Computed values

Formula & Space group & Case & Method & Remark & Result \\
\hline
Sc4PtIn3 & P4/mmm & neutral Sc vacancy (12-fold site), 32-atom cell, from the pure elements & DFT-PBEsol & doubtful & formation energy 1.5 eV \\
Ni$_{7}$Fe$_{2}$ & P$\bar{6}$2m, no. 189 & Zn$_{\mathrm{Fe}}$ defect, 1 of 6 replaced & rev-vdW-DF2 & - & average DOS within approximately ±0.4 eV of the Fermi level 1.141 states/eV per atom; spin polarization near E$_{F}$ -44.51 %; total spin magnetic moment of the cell 24.48 μ_B; highest spin moment of any atom 2.604 μ_B \\
Al$_{3}$NiMn$_{2}$ (110) & P4/mmm, no. 123 & 5.9-Å-thick slab & WC & - & magnetic moment 1.1 μB/atom \\
GaMn$_{4}$V$_{3}$ & Pmmm, no. 47 & Hg$_{\mathrm{Ga}}$ defect, 1 of 4 replaced & DFT-r2SCAN & doubtful & average DOS within approximately ±0.4 eV of the Fermi level 0.452 states/eV per atom; spin polarization near E$_{F}$ 17.01 %; total spin magnetic moment of the cell 19.17 μ_B; highest spin moment of any atom 3.260 μ_B \\
BaNiAuP & P4/nmm & - & optB86b-vdW & - & computed energy band gap 0.0 eV \\
ZnCd$_{3}$O$_{4}$ & Cmmm, no. 65 & neutral V$_{\mathrm{Zn}}$ defect, vs. pure elements, 32 atoms/cell & DFT-r2SCAN & - & formation energy 4.5 eV \\
orthorhombic VCaO$_{3}$ & - & - & DFT-HSE06 & - & average DOS within approximately ±0.4 eV of the Fermi level 0.303 states/eV per atom \\
GaCu$_{2}$Ti$_{3}$ & P4/mmm, no. 123 & - & DFT (LDA) & - & average DOS within approximately ±0.2 eV of the Fermi level 1.008 states/eV per atom \\
SnSi$_{15}$ & Pmm2, no. 25 & As$_{\mathrm{Si}}$ defect (site 2 of 11), 1 of 30 replaced & DFT-r2SCAN & - & lattice parameter along the a axis 3.919 Å; b lattice parameter 7.815 Å; average distance from the dopant site to its 4 nearest neighbors 2.442 Å; ΔV/V (per-atom volumes) 0.069 % \\
GaGeSe & R-3m & sheet, 2 layers & r2SCAN+D3(BJ) & - & computed E$_{g}$ (direct) 0.941 eV \\
AuCsSe$_{3}$ (001) & C2/c, no. 15 & 14.1-Å-thick slab & DFT-PBEsol & - & EA 3.5 eV \\
Ta2MoN3 & P-6m2 & (11-20) surface, 8.7 Å film & DFT-HSE06 & - & work function 4.7 eV \\